First-principles data

crystal & symmetry & case & method & remark & result \\
\hline
aqueous-phase Ge-O bond scission by HF in the SiGe oxide model cluster Ge(OH)F$_{2}$-OSiH$_{3}$ & - & 3 additional explicit water molecules, 1 M etchant, associative mechanism & ωB97M-V/SMD//B3LYP-D4 & this method missed its lab check; another path, with a much lower barrier, may be taken instead & gas-phase electronic part of the Gibbs energy barrier at 25 °C -6.5 kJ/mol; continuum solvation part of the Gibbs energy barrier at 25 °C 52.2 kJ/mol; zero-point part of the Gibbs energy barrier at 25 °C -4.1 kJ/mol; thermal enthalpy part of the Gibbs energy barrier at 25 °C 0.9 kJ/mol; entropic (-TΔS) part of the Gibbs energy barrier at 25 °C -3.6 kJ/mol \\
In-Ga-Zn oxide (amorphous, 2:1:3 metal atomic ratio) & - & 36 Zn atoms, melt-quench model no. 4, without defects & HSE06 on r2SCAN geometries & such values missed their lab check; a learned potential made the glass & mean size of the quadrupole coupling C_Q of ⁶⁷Zn (over all) 19.5 MHz; mean size of the quadrupole coupling C_Q of ⁶⁷Zn (over the 28 bonded to 4 O) 19.8 MHz; mean size of the quadrupole coupling C_Q of ⁶⁷Zn (over the 8 bonded to 5 O) 18.4 MHz \\
SiO$_{2}$(101) surface (α-cristobalite) bearing 4.9 OH/nm² as single silanols & - & reaction O-Ni(acac)* + H2 → O-NiH* + Hacac (co-reactant's ligand exchange; following O-H* + Ni(acac)2 → O-Ni(acac)* + Hacac; the grafted Ni is bonded to one O and one OH of the surface), slab model with a 1.63 nm² lateral cell & r2SCAN+rVV10 & this method missed its lab check on barriers & activation barrier (from the adsorbed state) 1.42 eV; transition-state energy (relative to the separated reactants) 1.33 eV; reverse barrier (from the adsorbed products) 0.26 eV; overall barrier (largest rise from any state to a later one, desorption included) 2.23 eV \\
bare wurtzite ZnO(10-10) & - & ordered monolayer of the phosphonic acid C12H24F3O3P (R-PO(OH)2 → RPO3H* + H*, R = 12,12,12-trifluorododecyl, H* on a surface anion) & r2SCAN+rVV10 on rev-vdW-DF2 geometries & not checked against measurements; a small difference, which magnifies errors; at one density or more, protons moved, so the layer isn't quite the equation's product & reaction energy per added molecule (on going from 2.39 to 2.98 per nm², negative if favourable) -4.5 eV; reaction energy per added molecule (on going from 2.98 to 3.98 per nm², negative if favourable) -3.2 eV \\
reaction [Ce(H$_{2}$O)$_{8}$]³⁺ + H$_{2}$PO$_{2}$⁻ ⇌ [Ce(H$_{2}$PO$_{2}$)(H$_{2}$O)$_{7}$]²⁺ + H$_{2}$O in aqueous solution & - & ligand, in any protonation state: hypophosphite & r2SCAN-D4/SMD//B3LYP-D4 with 12 explicit outer waters & the same calculation in ωB97M-V/SMD missed its lab check; the method's mean absolute error on like measurements is 2.9 log units; Ce's f orbital was held fixed, which can move it by several kJ/mol & log10 of the binding constant at 25 °C 3.8 \\
electron-induced heterolytic cleavage WHCl$_{5}$ → WCl$_{5}$⁺ + H⁻ in the gas phase & - & - & CCSD(T)//ωB97X-D3(BJ) & not checked against measurements & thermochemical threshold energy at 0 K 9.25 eV \\
cobalt monosilicide & P2$_{1}$3, #198 & free-standing 1.75 nm thick (100) film, 32-atomic-layer slab, both sides Co/Si-terminated and cleaved 0.87 Å above the next Co/Si plane, top side covered by an ordered F overlayer (5.2 atoms nm⁻²), at 300 K, current parallel to the less conductive in-plane <100> axis & PBEsol on rescaled r2SCAN geometries & not checked against measurements; functionals differ widely on its moments & ballistic conductance per width (Fermi level shifted by -0.2 eV) 5.04 G₀/nm; ballistic conductance per width (Fermi level shifted by -0.1 eV) 4.08 G₀/nm; ballistic conductance per width (Fermi level shifted by +0.1 eV) 3.94 G₀/nm; ballistic conductance per width (Fermi level shifted by +0.2 eV) 3.59 G₀/nm \\
the reaction Hf(CH3)2Cp2* + H* → Hf(CH3)2(Cp)* + CpH* on Hf/N-terminated HfN(100) & - & - & optB88-vdW//rev-vdW-DF2 & this method puts whole depositions too far uphill; an adsorbed state has a lower form, perhaps behind a barrier & reaction energy (each species adsorbed separately) -1.15 eV \\
antiparallel CdI$_{2}$-type CaCl$_{2}$ bilayer sliding from AbC AcB to AbC BaC stacking & - & stacking listed bottom to top, anions in uppercase & DFT-LDA & not checked against measurements & lattice constant (fixed at the lone layer's) 3.986 Å; change in the electrostatic potential step (vacuum above minus below) 177.0 mV; switchable 2D polarization (half the magnitude of the change in the vertical dipole per area) 0.783 pC/m; sliding barrier 16.59 meV per unit cell; sliding barrier per area 1.206 meV/Å²; peak interlayer shear stress 275 MPa \\
wurtzite GaN with Ca on 16.7% of the cation sites and Zr on 16.7% of the cation sites & - & (0001) film at -2% biaxial strain, one quasi-random Ga32Ca8Zr8N48 cell & DFT-LDA & not checked against measurements & lattice constant a 3.259 Å; lattice constant c 5.350 Å \\
lanthanum- and cerium-doped Pca2_1 Hf$_{0.5}$Zr$_{0.5}$O$_{2}$ with the two dopants on 6.25% and 3.12% of the cation sites respectively and 1.56% of the O sites vacant for charge compensation & - & fully relaxed at zero stress, one Zr$_{15}$Hf$_{14}$La$_{2}$CeO$_{63}$ special quasirandom structure, uniform switching path that exchanges the polar and spacer layers & r2SCAN+rVV10 & - & volume per cation site (at the transition state) 34.48 Å³; calculated band gap (at the transition state) 2.54 eV \\
AlNi$_{2}$Lu$_{2}$ & Immm, #71 & single-crystalline, (110) top surface, I ∥ [1-11], specularity parameter p = 0 at all surfaces & r2SCAN + a Boltzmann size-effect model & not checked against measurements; its bulk resistivity comes from a calculation that missed its lab check & square-wire resistivity at 295 K (5 nm wide) 60.2 μΩ cm; square-wire resistivity at 295 K (10 nm wide) 42.8 μΩ cm; square-wire resistivity at 295 K (20 nm wide) 34.1 μΩ cm \\
the aqueous cleavage of the W-N bond of WO2(OH)-NHWO2OH (a cluster model of the oxidised surface of a nitride of W) by HF2⁻ & - & 3 further explicit waters, etchant at 1 mol/L, an alternative to the lowest path found, a path on which the metal first binds the new group & PBE0-D3(BJ)/SMD//B3LYP-D4 & this method missed its lab check; the metal has fewer neighbors than in many solids, so may react far more easily than its film; the metal may hold too few waters; ωB97M-V's barriers on metals are below measured ones; forms with a further bridge, which can be much lower, were left out & Gibbs energy barrier at 25 °C (largest rise from the reactants or any minimum reached first) 26.5 kJ/mol \\
a single Zn adatom at an A step (with a square microfacet) of Zn(0001) & - & - & transition-state theory on PBEsol with r2SCAN+rVV10's prefactor & the same calculation in r2SCAN+rVV10 missed its lab check on barriers & rate per path of hopping along the step's foot (25 °C) 9.8e+08 s⁻¹; rate per path of hopping along the step's foot (100 °C) 4.8e+09 s⁻¹; rate per path of hopping along the step's foot (250 °C) 3e+10 s⁻¹; rate per path of hopping along the step's foot (400 °C) 8.3e+10 s⁻¹ \\
monoclinic hafnium oxide & - & W$_\text{Hf}$-V$_\text{Hf}$, spin magnetic moments of 1 and 0 μB in charge states +1 and 0, respectively, metastable in charge state 0 & HSE06 hybrid DFT & one charge is never the lowest (negative U); such barriers missed their lab check, and real ones can be far lower & Marcus capture barrier (electron capture at charge +1) 0.89 eV \\
a 3-atom Sn cluster on a free monolayer of MoS2, with one top S in 16 missing & - & lowest heaped or upright form & r2SCAN+rVV10 & - & shortest Sn-Sn distance within the cluster 2.77 Å; shortest distance to a surface S atom 2.76 Å; net Bader charge on the cluster 0.84 e; net Hirshfeld spin moment on the cluster 1.3 μB; adhesion energy against the free cluster frozen in this shape (positive if bound) 3.20 eV \\
monoclinic HfO2(001) between TiN(111) electrodes & - & Ti atom (bonded to 4 N at 2.05 to 2.11 Å and 1 O at 2.23 Å; bonded to the added N; in the electrode's outer plane) at interstitial N (1.4 Å outside the electrode's outer plane) in a stack & LAK ΔSCF on r2SCAN geometries & atoms' shifts narrowly missed their lab check; one small model of the interface & core-level Ti 2p3/2 binding energy (from the Fermi level, calibrated to one measured line) 454.58 eV; core-level Ti 2p binding-energy shift (relative to the mean line inside the electrode without the defect) -0.51 eV \\
tungsten & Pm-3n, #223 & S trapped at a vacancy, preferred of the inequivalent W sites, S surrounded by 8 W, including vacancy formation, S from H$_{2}$S with evolution of H$_{2}$ & PBEsol on rescaled r2SCAN geometries & not checked against measurements & solution energy (without zero-point energy) 1.85 eV; solution energy (with zero-point energy from r2SCAN) 1.77 eV \\
amorphous InGaZnO4 of low density (5.24 g/cm³) & - & Zn atom (with a share of the trapped electrons; neighbours O at 1.92 and 2.05 Å; H at 1.81 Å; nearest metal In at 2.54 Å; 1.25 Å from the defect) at an O vacancy with one H 2.5 Å away (charge -1; as H on metal; the missing O was bonded to 1 In and 2 Zn; the metals nearest to the vacant site are Zn at 1.2 Å, In at 1.9 Å, Zn at 2.8 Å, Ga at 3.1 Å and Ga at 3.4 Å) & r2SCAN ΔSCF & not checked against measurements; a learned potential made the glass; metals trap two of the electrons, and in HSE06 such forms are almost never as stable as charge +1; without the cell's charged background, about 0.2 eV higher per unit of positive charge & core-level Zn 2p binding-energy shift (relative to its element's mean in the defect-free film) 0.27 eV \\
the reaction Rh(cod)(Cp)* → Rh(cod)* + (Cp)* on Rh(211) precovered with 1.1 (Cp) per nm² & - & 1.78 nm² cell, cod: 1,5-cyclooctadiene & harmonic transition-state theory on r2SCAN+rVV10//rev-vdW-DF2 & the same calculation in rev-vdW-DF2 missed its lab check on clean surfaces' barriers; an adsorbate's ring lies on the surface, and has nearly left its metal; the slab's lower magnetic state isn't used; may be too fast, as any rise to the separated fragments isn't counted & log10 of the forward rate constant in s⁻¹ (200 °C) 9.7; log10 of the forward rate constant in s⁻¹ (300 °C) 10.4; log10 of the forward rate constant in s⁻¹ (400 °C) 10.8 \\
platinum dialuminide & Fm-3m, #225 & dissolved Si, chemical potentials bounded by the elemental phases or spontaneous vacancy formation, competing compounds not considered & PBEsol on r2SCAN geometries & the same calculation in r2SCAN missed its lab check & equilibrium activation energy of diffusion by Al vacancies, from its most stable site (Pt-rich) 2.52 eV; equilibrium activation energy of diffusion by Al vacancies, from its most stable site (Al-rich) 4.81 eV \\
tetragonal strontium titanate & - & Al$_\text{Ti}$-H$_\text{i}$, charge +1, spin 1/2, about C1 symmetry, nucleus: O with 2 Ti at 1.94 to 1.99 Å and 3 Sr at 2.63 to 2.85 Å, 5.25 Å from the atom with the most spin & PBEsol on HSE06 geometries & some of the distortion may be the host's own & isotropic ¹⁷O hyperfine coupling a -3.04 MHz; axial ¹⁷O hyperfine coupling b (A∥ = a + 2b) -5.90 MHz; quadrupole coupling eQVzz/h of ¹⁷O -0.86 MHz; net spin on the atom (in its Voronoi cell) 0.038 electrons \\
Cu & Fm-3m & Ag-P pair (Ag on Cu's site and P on Cu's site), 108-site supercell, 3.61 Å apart, on lattice sites 3.57 Å apart, sharing 4 host neighbours & PBEsol on rescaled r2SCAN geometries & the same calculation in r2SCAN missed its lab check on indium's pairs in Cu and Ag & binding energy (positive if they attract) 0.002 eV \\
amorphous In-Zn oxide (In:Zn = 1:1) & - & O atom (bonded to 3 In and 1 Zn; 2.79 Å from the defect) at an O vacancy (charge 0; the missing O was bonded to 4 In; nearest metals In at 1.4 Å, In at 2.0 Å, In at 2.4 Å, In at 2.5 Å and Zn at 3.3 Å) & r2SCAN meta-GGA & not checked against measurements; a learned potential made the glass; with the core hole its sign may differ & initial-state O 1s binding-energy shift (relative to its element's mean in the defect-free film) 0.12 eV; initial-state O 1s binding-energy shift (relative to the same atom without the defect) 0.31 eV \\
free-standing fluorite (Fm-3m) CeO$_{2}$(111) slab with 6 cation layers & - & 1×2 supercell, non-passivated, 2 Y_Ce and 1 V_O in each 102 Å² cell, dopants placed in the outermost cation layer & r2SCAN+rVV10 & this method missed its lab check & segregation energy from the film's middle (negative if favorable) -0.069 eV per Y \\
SiH$_{3}$CH$_{3}$ on Si-precovered (8.9 nm⁻²), Si-terminated Mo$_{3}$Si(110) & - & slab area 1.35 × 10⁻¹⁴ cm² per cell & RPBE//rev-vdW-DF2 & the same calculation in rev-vdW-DF2 missed its lab check on clean surfaces & adsorption energy (negative if bound) 0.17 eV \\
parallel-oriented AlSe-on-ZrS$_{2}$ heterobilayer (GaSe-type AlSe), AbC-AbbA & - & stacking sequence read from the bottom up, capital letters denote anions, lattice-matched by strain & HSE06 on r2SCAN+rVV10 geometries & not checked against measurements & valence band maximum relative to the vacuum above (at 0.28 of the way from Γ to K) -6.331 eV; share of the valence band maximum on layer 1 from the bottom 9 %; share of the valence band maximum on layer 2 from the bottom 91 %; conduction band minimum relative to the vacuum above (at M) -5.012 eV; share of the conduction band minimum on layer 1 from the bottom 99 %; share of the conduction band minimum on layer 2 from the bottom 1 % \\
the reaction Ru(dmbd)(CO)3* → Ru(CO)3* + dmbd* on Al-terminated RuAl(100) precovered with 1.9 CH3CH(CH2)CH3 per nm² & - & 1.61 nm² cell, dmbd: 2,3-dimethylbutadiene & harmonic transition-state theory on rev-vdW-DF2 & this method missed its lab check on clean surfaces' barriers; DFT didn't follow the whole path; may be too fast, as any rise to the separated fragments isn't counted & log10 of the forward rate constant in s⁻¹ (200 °C) 8.9; log10 of the forward rate constant in s⁻¹ (300 °C) 9.7; log10 of the forward rate constant in s⁻¹ (400 °C) 10.2 \\
gaseous MoI & - & name: molybdenum monoiodide & G0W0@ωB97X-D3(BJ)//ωB97X-D3(BJ) & not checked against measurements & binding energy of occupied level 1 (counted from the highest, with levels of like energy grouped) 8.0 eV; binding energy of occupied level 2 (counted from the highest, with levels of like energy grouped) 8.2 eV; binding energy of occupied level 3 (counted from the highest, with levels of like energy grouped) 8.9 eV; binding energy of occupied level 4 (counted from the highest, with levels of like energy grouped) 9.1 eV; binding energy of occupied level 5 (counted from the highest, with levels of like energy grouped) 10.0 eV; binding energy of occupied level 6 (counted from the highest, with levels of like energy grouped) 10.0 eV \\
zinc-blende SiC (3C, F-43m) containing 7.6×10²⁰ Be atoms/cm³ in place of 1.56% of the Si atoms & - & ordered neutral dopants, r2SCAN lattice parameters of the pristine host, site symmetry 3m, spin-orbit coupling neglected & r2SCAN meta-GGA & the same calculation in HSE06 missed its lab check; another form is close in energy, and other methods may prefer it; the mass is rough, as the band is strongly mixed & optical effective mass of the holes 0.798 m_e; unscreened plasma energy 1.14 eV \\
ruthenium & Fm-3m, #225 & constant hydrostatic P = −2 GPa, tension ∥ [111], other σ$_{ij}$ relaxed, σ and ε referenced to the state under P alone & r2SCAN meta-GGA & - & lowest phonon frequency (over a small supercell's wavevectors without the translations, negative if imaginary, at 2.5% tensile strain) 1.23 THz \\
amorphous In-Zn mixed oxide with a molar In-to-Zn ratio of 5:1 & - & In atom (bonded to 6 O; 3.92 Å from the defect) at an O vacancy (charge 0; the missing O was bonded to 3 In; nearest metals In at 1.7 Å, In at 1.8 Å, In at 2.1 Å, In at 3.5 Å and In at 3.8 Å) & r2SCAN meta-GGA & not checked against measurements; a learned potential made the glass; it may ionize in a larger cell; with the core hole its sign may differ & initial-state In 1s binding-energy shift (relative to its element's mean in the defect-free film) -0.19 eV; initial-state In 1s binding-energy shift (relative to the same atom without the defect) -0.08 eV \\